Computed values

gas-phase reaction [InCl2(NH2)]2 → 2 InCl2(NH2) | r²SCAN-D4//PBE0-D3(BJ) (remark: not checked against measurements) | enthalpy of dissociation at 298 K 239.2 kJ mol⁻¹
H/Si0.5Ge0.5(100)-(2×1) at a coverage of one H on each dimer atom, etch step (*Ge)2SiH2 → the surface without it + SiH2(g) (SiH2 leaving; once the site has reacted with 1 H2), Si site, starting coordination 2 H (1.49, 1.49 Å) + 2 Ge (2.38, 2.38 Å), rupture of the 2.38 Å bond, lateral cell area 1.22 nm² | rev-vdW-DF2//r²SCAN+rVV10 (remark: r2SCAN+rVV10 missed its lab check on desorption; one random arrangement of the alloy) | net energy change of the reaction ending in isolated products 3.82 eV
clean anatase TiO2(101) surface, ordered monolayer of the carboxylic acid C12H24O2 (R-COOH → RCOO* + H*, R = undecyl, H* on a surface anion), 3.45 molecules/nm², 2 per cell | BEEF-vdW on rev-vdW-DF2 geometries (remark: this kind of calculation missed its lab check; such changes were mostly too negative) | vacuum level shift ΔE_vac on coating, excluding band bending -0.98 eV
C-doped asymmetric (8 -9 1 5)/(4 -3 -1 -15) grain boundary (86°) in hcp Ru, lowest arrangement found, 3.86 solute atoms per nm² | r²SCAN + Landauer transport (remark: this method missed its lab check on pure metals' clean boundaries; the solute changed the boundary's structure) | RA_doped − RA_clean -0.019 fΩ m² | area-specific resistance 0.795 fΩ m² | average electron reflection coefficient, incident from the (8 -9 1 5) grain 53.6 % | average electron reflection coefficient, incident from the (4 -3 -1 -15) grain 59.6 % | Landauer–Büttiker conductance per unit area 0.7118 ×10¹⁵ S/m²